| Compound | Symmetry | Case | Method | Remark | Result |
|---|---|---|---|---|---|
| tetragonal GdScCu2O2Te2 | P4mm | - | r²SCAN | doubtful | mh* (harmonic average over directions) 0.485 m_e |
| rhombohedral MgGa2Se4 | R-3m | - | r2SCAN+rVV10 | - | mh* (harmonic average over directions) 0.679 m_e |
| AuAlSiSe4 | I-4 | - | AM05 | - | mh* (harmonic average over directions) 1.052 m_e |
| AgAl2AsTe2 | I-4m2 | - | HLE17 | doubtful | mh* (harmonic average over directions) 0.833 m_e |
| trigonal CsNaSeF6 | P312 | - | GGA-PBEsol | - | mh* (harmonic average over directions) 4.885 m_e; Voigt–Reuss–Hill shear modulus 7.63 GPa; Young's modulus (Voigt–Reuss–Hill average) 20.31 GPa; c11 32.78 GPa; c12 18.68 GPa |
| K2YO6Br | Fm-3m | - | r2SCAN+D3(BJ)-ATM | doubtful | mh* (harmonic average over directions) 1.881 m_e |
| Ag2ZnSiS2Se2 | C2 | - | mBJ | - | mh* (harmonic average over directions) 1.326 m_e |
| rhombohedral Ag2CdGeCl6 | R3 | - | r2SCAN+rVV10+SOC | - | mh* (harmonic average over directions) 1.532 m_e |
| tetragonal HgCd2ZnTe4 | I-4 | - | r²SCAN | - | mh* (harmonic average over directions) 0.165 m_e |
| tetragonal LiCa2NTe | P4/mmm | - | GGA-PBEsol | doubtful: the gap is so narrow that the bands may be inverted | mh* (harmonic average over directions) 0.304 m_e |
| rhombohedral Ti2Ru3Sb2 | R3m | - | r²SCAN | - | mh* (harmonic average over directions) 0.633 m_e |
| rhombohedral La2TeH4 | R-3m | - | GGA-PBEsol | - | mh* (harmonic average over directions) 0.644 m_e; Voigt–Reuss–Hill shear modulus 41.09 GPa; Young's modulus (Voigt–Reuss–Hill average) 102.7 GPa; c11 140.0 GPa; c12 43.06 GPa |
| orthorhombic Ag2TiS3 | Cmc2_1 | - | GGA-PBEsol | - | mh* (harmonic average over directions) 0.501 m_e |
| RbK2LaBr6 | R3 | - | r²SCAN | doubtful | mh* (harmonic average over directions) 8.183 m_e |
| tetragonal SrInAlTe4 | P4/nbm | - | GGA-PBEsol | - | mh* (harmonic average over directions) 0.545 m_e; Voigt–Reuss–Hill shear modulus 14.77 GPa; Young's modulus (Voigt–Reuss–Hill average) 37.05 GPa; c11 39.50 GPa; c12 17.16 GPa |
| InGa2P2As | Imm2 | - | GGA-PBEsol | - | mh* (harmonic average over directions) 0.134 m_e; Voigt–Reuss–Hill shear modulus 41.45 GPa; Young's modulus (Voigt–Reuss–Hill average) 104.5 GPa; Poisson's ratio (Hill) 0.261; empirically predicted hardness HV 6.259 GPa |
| rhombohedral Pb3CdS2Se2 | R3m | - | MS2 | - | mh* (harmonic average over directions) 0.305 m_e |
| tetragonal Ca4AsSe2Cl | I4/mmm | - | MVS | doubtful | mh* (harmonic average over directions) 0.753 m_e |
| monoclinic Sr2ScNbO6 | C2/m | - | r²SCAN | doubtful | mh* (harmonic average over directions) 2.174 m_e |
| monoclinic HfPtSSe3 | Pm | - | OFR2 | - | mh* (harmonic average over directions) 0.570 m_e |
| monoclinic Sr2CAs2BrI | Cm | - | r²SCAN | - | mh* (harmonic average over directions) 0.546 m_e |
| monoclinic BaSrMo2O8 | Pm | - | GGA-PBEsol | doubtful | mh* (harmonic average over directions) 3.092 m_e |
| cubic Sn3P4 | P-43m | - | DFT-LDA | - | mh* (harmonic average over directions) 0.401 m_e |
| Li2ZnGeS4 | I-42m | - | TASK | - | mh* (harmonic average over directions) 1.418 m_e |
| monoclinic MgZnHgO3 | P2/m | - | r²SCAN | doubtful | mh* (harmonic average over directions) 1.152 m_e |
| AlGa3Se4 | C2 | - | EV93 | doubtful | mh* (harmonic average over directions) 0.690 m_e |
| K3HF2 | Immm | - | r2SCAN+D3(BJ)-ATM | - | mh* (harmonic average over directions) 2.455 m_e |
| Na2SrPbCl6 | R3 | - | TASK | doubtful | mh* (harmonic average over directions) 6.953 m_e |
| AuCNS | Pnnm | - | HISS | doubtful | mh* (harmonic average over directions) 0.626 m_e |
| MgZnO2 | R3m | -1% biaxial strain in the (0001) plane | GGA-PBEsol | doubtful | mh* (harmonic average over directions) 0.720 m_e |
| Ga4P2AsSb | P-42m | - | DFT-LDA | doubtful: the gap is so narrow that the bands may be inverted | mh* (harmonic average over directions) 0.085 m_e |
| rhombohedral Sr3VPO8 | R3m | - | GGA-PBEsol | - | mh* (harmonic average over directions) 2.356 m_e; Voigt–Reuss–Hill shear modulus 38.47 GPa; Young's modulus (Voigt–Reuss–Hill average) 101.3 GPa; c11 130.3 GPa; c12 62.71 GPa |